Compound, Space group, System, Method, Remark, Result
Na2CaHfTe4, No. 10, "-2.4% biaxial strain in the (001) plane, other dimensions held", rev-vdW-DF2, -, energy difference ΔE with respect to the unstrained lattice 9.524 meV per atom; average of the two in-plane principal stresses (tension taken as positive) -2.174 GPa
KAgC2, No. 123, -2.25% biaxial strain in the (110) plane, r²SCAN+D3(BJ)-ATM, -, energy difference ΔE with respect to the unstrained lattice 14.18 meV per atom; average of the two in-plane principal stresses (tension taken as positive) -4.594 GPa
ordered Hg0.4Zn0.6S, No. 160, "+2% uniaxial strain along [11-20], other dimensions held", r2SCAN meta-GGA, -, energy difference ΔE with respect to the unstrained lattice 2.585 meV per atom; tension-positive uniaxial stress 1.854 GPa
BiCuSeO, No. 129, "+1.5% biaxial strain in the (001) plane, other dimensions held", r2SCAN meta-GGA, -, energy difference ΔE with respect to the unstrained lattice 5.139 meV per atom; average of the two in-plane principal stresses (tension taken as positive) 3.047 GPa
Mo3Cr, No. 71, "+2% biaxial strain in the (001) plane, other dimensions held", SevenNet-0 (machine-learned potential), doubtful: it relaxed to a cell whose proportions differ from the given one's by over 8%, energy difference ΔE with respect to the unstrained lattice 17.08 meV per atom; average of the two in-plane principal stresses (tension taken as positive) 8.684 GPa
Bi6WO12, No. 148, +1.5% shear strain between [1-100] and [11-20], DFT (PBEsol), -, energy difference ΔE with respect to the unstrained lattice 0.330 meV per atom; shear stress 0.466 GPa
HfSeH2, R3m, -2.25% biaxial strain in the (0001) plane, rev-vdW-DF2, -, energy difference ΔE with respect to the unstrained lattice 12.35 meV per atom; average of the two in-plane principal stresses (tension taken as positive) -7.827 GPa
Sc2SiGe, Amm2, +2.25% shear strain between [010] and [001], PET-OMAD-S (machine-learned potential), -, energy difference ΔE with respect to the unstrained lattice 1.529 meV per atom; shear stress 1.201 GPa
TiMnRhGe, No. 216, +0.8% biaxial strain in the (001) plane, r2SCAN meta-GGA, -, energy difference ΔE with respect to the unstrained lattice 2.119 meV per atom; average of the two in-plane principal stresses (tension taken as positive) 3.208 GPa
SnSe2O6, No. 14, +2.4% biaxial strain in the (100) plane, DFT-LDA, -, energy difference ΔE with respect to the unstrained lattice 2.483 meV per atom; average of the two in-plane principal stresses (tension taken as positive) 1.162 GPa
Na3H2At, I4/mmm, +2% biaxial strain in the (001) plane, r²SCAN+rVV10, -, energy difference ΔE with respect to the unstrained lattice 3.327 meV per atom; average of the two in-plane principal stresses (tension taken as positive) 1.188 GPa
AuS, No. 12, -2.25% biaxial strain in the (100) plane, DFT-LDA, doubtful: it relaxed to a cell whose proportions differ from the given one's by over 8%, energy difference ΔE with respect to the unstrained lattice 4.699 meV per atom; average of the two in-plane principal stresses (tension taken as positive) -1.874 GPa